First-principles data

the gas-phase protolysis MoCp2Cl2 + N2H4 → Mo(NH2NH)CpCl2 + CpH by ωB97M-V//ωB97X-D3(BJ) (remark: this method missed its lab check on activation energies; a far lower saddle may exist) => enthalpic barrier at 298 K from infinitely separated reactants along the singlet reaction path 87.3 kJ mol⁻¹
the gas-phase protolysis BCl3 + HBr → BBrCl2 + HCl by PW6B95-D3(BJ)//ωB97X-D3(BJ) (remark: the same calculation in ωB97M-V missed its lab check on activation energies) => enthalpic barrier at 298 K from infinitely separated reactants along the singlet reaction path 91.2 kJ mol⁻¹
the gas-phase protolysis Mo(CH3O)2F4 + CH3OH → Mo(CH3O)3F3 + HF by PW6B95-D3(BJ)//ωB97X-D3(BJ) (remark: the same calculation in ωB97M-V missed its lab check on activation energies) => enthalpic barrier at 298 K from infinitely separated reactants along the singlet reaction path 40.0 kJ mol⁻¹
Rh(Me-amd)(CO)₂ + HBr → RhH(Me-amd)Br(CO)₂ (oxidative addition, gas phase), Me-amd: N,N'-dimethylacetamidinate by PW6B95-D3(BJ)//ωB97X-D3(BJ) (remark: the same calculation in ωB97M-V missed its lab check on activation energies) => enthalpic barrier at 298 K from infinitely separated reactants along the singlet reaction path 37.5 kJ mol⁻¹
the gas-phase ligand exchange SiBr4 + Al(N(CH3)2)3 → SiBr3N(CH3)2 + Al(N(CH3)2)2Br by PBE0-D3(BJ)//ωB97X-D3(BJ) (remark: not checked against measurements) => enthalpic barrier at 298 K from infinitely separated reactants along the singlet reaction path 6.6 kJ mol⁻¹
gas-phase conversion of GeCl(OCH₃)₃ to Ge(OCH₃)₄ via protonolysis by CH₃OH with release of HCl by PW6B95-D3(BJ)//ωB97X-D3(BJ) (remark: the same calculation in ωB97M-V missed its lab check on activation energies) => enthalpic barrier at 298 K from infinitely separated reactants along the singlet reaction path 51.1 kJ mol⁻¹
homogeneous gas-phase step Cu(Me-amd) + H ⟶ Cu(CH₃NC(CH₃)NCH₂) + H₂, with Me-amd = N,N'-dimethylacetamidinate, Me-amd: N,N'-dimethylacetamidinate by r2SCAN-D4//ωB97X-D3(BJ) (remark: the same calculation in ωB97M-V missed its lab check on activation energies) => enthalpic barrier at 298 K from infinitely separated reactants along the doublet reaction path -133.5 kJ mol⁻¹
gas-phase conversion of W(OH)Cl₄ to W(OH)₂Cl₃ via protonolysis by H₂O with release of HCl by PW6B95-D3(BJ)//ωB97X-D3(BJ) (remark: the same calculation in ωB97M-V missed its lab check on activation energies; strong spin-orbit coupling is left out) => enthalpic barrier at 298 K from infinitely separated reactants along the doublet reaction path 3.1 kJ mol⁻¹
protonolysis reaction MoBr₄ + (CH₃)₂NNH₂ → Mo(CH₃N(CH₃)NH)Br₃ + HBr in the gas phase by r2SCAN-D4//ωB97X-D3(BJ) (remark: the same calculation in ωB97M-V missed its lab check on activation energies; the saddle lies below the separated products) => activation enthalpy at 298 K relative to the separated reactants on the triplet surface -10.8 kJ mol⁻¹
the gas-phase protolysis Ru(C2H5)Cp(CO)2 + CH3SH → Ru(CH3S)Cp(CO)2 + C2H6 by r2SCAN-D4//ωB97X-D3(BJ) (remark: the same calculation in ωB97M-V missed its lab check on activation energies) => enthalpic barrier at 298 K from infinitely separated reactants along the singlet reaction path 176.7 kJ mol⁻¹
gas-phase oxidative addition Ru(C2H5)Cp(CO) + HBr → RuH(C2H5)CpBr(CO) by ωB97M-V//ωB97X-D3(BJ) (remark: this method missed its lab check on activation energies) => enthalpic barrier at 298 K from infinitely separated reactants along the singlet reaction path 23.6 kJ mol⁻¹
protonolysis reaction Ta(CH₃)₃Cl₂ + CH₃C(O)OH → Ta(CH₃C(O)O)(CH₃)₂Cl₂ + CH₄ in the gas phase by PW6B95-D3(BJ)//ωB97X-D3(BJ) (remark: the same calculation in ωB97M-V missed its lab check on activation energies) => enthalpic barrier at 298 K from infinitely separated reactants along the singlet reaction path 0.8 kJ mol⁻¹